First-principles data

According to r2SCAN meta-GGA, HgZn2Te3 (Cc) has a net magnetic moment μ of 0.0 Bohr magnetons per atom.

According to r2SCAN+U, CuTi2O5 (C2/c) has a net magnetic moment μ of 0.0 Bohr magnetons per atom.

According to r2SCANh, CsAg3Se2 (C2/m) has a net magnetic moment μ of 0.0 Bohr magnetons per atom.

According to r2SCAN meta-GGA, CaMgZnAs2 (P3m1) has a net magnetic moment μ of 0.0 Bohr magnetons per atom.

According to rev-vdW-DF2, Y3CSe2 (P-3m1) has a net magnetic moment μ of 0.0 Bohr magnetons per atom.

At the r2SCAN+rVV10 level, In2GeS (I-42d) shows a net magnetic moment μ of 0.0 Bohr magnetons per atom.

According to r2SCAN meta-GGA, Cu2BeGeS4 (I-4) has a net magnetic moment μ of 0.0 Bohr magnetons per atom.

At the r2SCAN meta-GGA level, YTh3 (C2/m) shows a net magnetic moment μ of 0.0 Bohr magnetons per atom.